Simulation summary

Crystal  System  Functional  Remark  Result
cyclo[C(C(CH)(CH3))CHCHC(CH3)(O)CHCH]_ad → cyclo[C(C(CH)(CH3))CCHC(CH3)(O)CHCH]_ad + H_ad on the (10-11) surface of Ru  -  harmonic transition-state theory on rev-vdW-DF2  this method missed its lab check on barriers  log₁₀ of the forward rate constant kf (s⁻¹) at 200 °C 10.3; log₁₀ of the forward rate constant kf (s⁻¹) at 300 °C 10.8; log₁₀ of the forward rate constant kf (s⁻¹) at 400 °C 11.1; log10 kb (s⁻¹ per site, unit coverages) at 300 °C 6.4
reaction TiCpCl3* + SiI3* → TiCpCl2* + SiClI3* on Si/Ti-terminated C54-TiSi2(131) (axes a < b < c)  -  harmonic transition-state theory on RPBE//rev-vdW-DF2  only an estimate, as no saddle converged; a reactant or product has no intact minimum  log10 of the forward rate coefficient in s⁻¹ per surface site at 200 °C, for unit coverages of the reactants -6.6; log10 of the forward rate coefficient in s⁻¹ per surface site at 300 °C, for unit coverages of the reactants -3.3; log10 of the forward rate coefficient in s⁻¹ per surface site at 400 °C, for unit coverages of the reactants -1.0
dissociation of adsorbed Si2Cl6 into 2 SiCl3* on Si-terminated CoSi2(111) precovered with 5.4 CH2CHCH2 nm⁻²  1.12 nm² surface supercell  harmonic transition-state theory on rev-vdW-DF2  this method missed its lab check on clean surfaces' barriers; the surface itself rearranges; no saddle, and the path may rise further; may be too fast, as any rise to the separated fragments isn't counted  log₁₀ of the forward rate constant kf (s⁻¹) at 200 °C -10.6; log₁₀ of the forward rate constant kf (s⁻¹) at 300 °C -6.2; log₁₀ of the forward rate constant kf (s⁻¹) at 400 °C -3.1; log10 of the probability of reaction per impinging gas molecule at 300 °C, provided the layer does not block it -18.5
dissociation of adsorbed SiH3N(CH3)2 into adsorbed N(CH3)2 and SiH3 on Si-terminated TaSi2(10-12) with 7.9 preadsorbed Cl atoms per nm²  1.53 nm² surface supercell  harmonic transition-state theory on r2SCAN+rVV10//rev-vdW-DF2  the same calculation in rev-vdW-DF2 missed its lab check on clean surfaces' barriers; the surface itself rearranges; the layer rearranges into a higher form than its reference, and a lower one may exist; an adsorbed state may be short-lived; it may split as it lands; the layer has a lower arrangement that the search missed; may include a further rebuilding of the surface; may be too fast, as any rise to the separated fragments isn't counted  log₁₀ of the forward rate constant kf (s⁻¹) at 200 °C 6.7; log₁₀ of the forward rate constant kf (s⁻¹) at 300 °C 7.9; log₁₀ of the forward rate constant kf (s⁻¹) at 400 °C 8.7
reaction AlH(acac)* → Al(acac)* + H* on Al-terminated Ni2Al3(10-11)  acac: acetylacetonate  harmonic transition-state theory on optB88-vdW//rev-vdW-DF2  the same calculation in rev-vdW-DF2 missed its lab check on barriers; an earlier saddle may be higher  log₁₀ of the forward rate constant kf (s⁻¹) at 200 °C 7.6; log₁₀ of the forward rate constant kf (s⁻¹) at 300 °C 8.6; log₁₀ of the forward rate constant kf (s⁻¹) at 400 °C 9.3; log10 kb (s⁻¹ per site, unit coverages) at 300 °C 10.3
reaction (Cp)* → CHCHCHCHCH* on Al-terminated NiAl(100)  -  harmonic transition-state theory on RPBE//rev-vdW-DF2  -  log₁₀ of the forward rate constant kf (s⁻¹) at 200 °C -3.2; log₁₀ of the forward rate constant kf (s⁻¹) at 300 °C -0.3; log₁₀ of the forward rate constant kf (s⁻¹) at 400 °C 1.8; decadic logarithm of the backward rate coefficient in s⁻¹ at 300 °C 0.9
Langmuir–Hinshelwood step Rh(acac)3* + O* → Rh(acac)2* + CH3C(O)2CHC(CH3)O* over Rh(211)  acac: acetylacetonate  harmonic transition-state theory on rev-vdW-DF2  this method missed its lab check on barriers; only an estimate, as no saddle converged  log10 of the forward rate coefficient in s⁻¹ per surface site at 200 °C, for unit coverages of the reactants -10.9; log10 of the forward rate coefficient in s⁻¹ per surface site at 300 °C, for unit coverages of the reactants -6.6; log10 of the forward rate coefficient in s⁻¹ per surface site at 400 °C, for unit coverages of the reactants -3.6; log10 kb (s⁻¹ per site, unit coverages) at 300 °C -19.9
the reaction IrCl3* → IrCl2* + Cl* on Si-terminated IrSi(011) (axes b < a < c) precovered with 7.6 Si per nm²  1.57 nm² cell  harmonic transition-state theory on RPBE//rev-vdW-DF2  an adsorbed state may be short-lived; it may split as it lands; no saddle, as the path falls straight to the products; may be too fast, as any rise to the separated fragments isn't counted  log₁₀ of the forward rate constant kf (s⁻¹) at 200 °C 13.0; log₁₀ of the forward rate constant kf (s⁻¹) at 300 °C 13.1; log₁₀ of the forward rate constant kf (s⁻¹) at 400 °C 13.1
elementary step *PF → *F + *P on the Al/Ru-terminated (110) surface of RuAl  -  harmonic transition-state theory on rev-vdW-DF2  this method missed its lab check on barriers  log₁₀ of the forward rate constant kf (s⁻¹) at 200 °C 11.7; log₁₀ of the forward rate constant kf (s⁻¹) at 300 °C 11.8; log₁₀ of the forward rate constant kf (s⁻¹) at 400 °C 11.9; log10 kb (s⁻¹ per site, unit coverages) at 300 °C 6.9
SiI4* dissociation to SiI3* + I* on the Ti5Si3(0001) surface exposing both Si and Ti  -  harmonic transition-state theory on RPBE//rev-vdW-DF2  the program warned about an electronic state; an earlier saddle may be higher; it probably has a faster way to split; no saddle, and the path may rise further  log₁₀ of the forward rate constant kf (s⁻¹) at 200 °C 12.3; log₁₀ of the forward rate constant kf (s⁻¹) at 300 °C 12.3; log₁₀ of the forward rate constant kf (s⁻¹) at 400 °C 12.3; log10 kb (s⁻¹ per site, unit coverages) at 300 °C -13.5; log10 γ at 300 °C, γ = reaction probability per gas-surface collision 0.0
CH3C* → CH3* + C* on a mixed Ni/Si-terminated (010) surface of NiSi, with the axis convention b < a < c  -  harmonic transition-state theory on rev-vdW-DF2  this method missed its lab check on barriers; the barrier may be too low, as DFT didn't follow the whole path  log₁₀ of the forward rate constant kf (s⁻¹) at 200 °C -0.6; log₁₀ of the forward rate constant kf (s⁻¹) at 300 °C 1.8; log₁₀ of the forward rate constant kf (s⁻¹) at 400 °C 3.5; log10 kb (s⁻¹ per site, unit coverages) at 300 °C 2.3
reaction Hf(NH2)Cp2* + H* → Hf(NH2)(Cp)* + CpH* on Hf/N-terminated HfN(100)  -  harmonic transition-state theory on rev-vdW-DF2  this method missed its lab check on barriers; the saddle is only one stage's, and another may be higher; a lower path, on which other bonds change too, may exist; the barrier may be far too high, as the path may not begin at the reactant's lowest pose; DFT didn't follow the whole path  log10 of the forward rate coefficient in s⁻¹ per surface site at 200 °C, for unit coverages of the reactants -10.1; log10 of the forward rate coefficient in s⁻¹ per surface site at 300 °C, for unit coverages of the reactants -6.2; log10 of the forward rate coefficient in s⁻¹ per surface site at 400 °C, for unit coverages of the reactants -3.5; log10 kb (s⁻¹ per site, unit coverages) at 300 °C -2.8
the reaction MoCl5* → MoCl4* + Cl* on Mo(321) precovered with 7.2 CH3 per nm²  1.11 nm² cell  harmonic transition-state theory on rev-vdW-DF2  this method missed its lab check on clean surfaces' barriers; the layer rearranges into a higher form than its reference, and a lower one may exist; the search may have missed a lower arrangement of the layer; may be too fast, as any rise to the separated fragments isn't counted  log₁₀ of the forward rate constant kf (s⁻¹) at 200 °C 9.4; log₁₀ of the forward rate constant kf (s⁻¹) at 300 °C 9.9; log₁₀ of the forward rate constant kf (s⁻¹) at 400 °C 10.4; log10 of the probability of reaction per impinging gas molecule at 300 °C, provided the layer does not block it 0.0
reaction HI* + O* → OH* + I* on Sc/Si-terminated ScSi(010) (axes c < a < b)  -  harmonic transition-state theory on r2SCAN+rVV10//rev-vdW-DF2  the same calculation in rev-vdW-DF2 missed its lab check on barriers  log10 of the forward rate coefficient in s⁻¹ per surface site at 200 °C, for unit coverages of the reactants 12.6; log10 of the forward rate coefficient in s⁻¹ per surface site at 300 °C, for unit coverages of the reactants 12.5; log10 of the forward rate coefficient in s⁻¹ per surface site at 400 °C, for unit coverages of the reactants 12.5; log10 kb (s⁻¹ per site, unit coverages) at 300 °C -8.6
surface reaction SiHCH3(a) → SiCH3(a) + H(a) on the Si termination of HfSi(210) (unit cell axes b < c < a)  -  harmonic transition-state theory on rev-vdW-DF2  this method missed its lab check on barriers  log₁₀ of the forward rate constant kf (s⁻¹) at 200 °C 8.2; log₁₀ of the forward rate constant kf (s⁻¹) at 300 °C 9.2; log₁₀ of the forward rate constant kf (s⁻¹) at 400 °C 9.8; log10 kb (s⁻¹ per site, unit coverages) at 300 °C 12.7
Ir(hfac)(CO)2* → Ir(CO)2* + hfac* on the Ir(100) surface  hfac: hexafluoroacetylacetonate  harmonic transition-state theory on optB88-vdW//rev-vdW-DF2  the same calculation in rev-vdW-DF2 missed its lab check on barriers; the barrier may be too low, as DFT didn't follow the whole path; it probably has a faster way to split  log₁₀ of the forward rate constant kf (s⁻¹) at 200 °C 3.3; log₁₀ of the forward rate constant kf (s⁻¹) at 300 °C 5.0; log₁₀ of the forward rate constant kf (s⁻¹) at 400 °C 6.3; log10 kb (s⁻¹ per site, unit coverages) at 300 °C -1.2; log10 γ at 300 °C, γ = reaction probability per gas-surface collision 0.0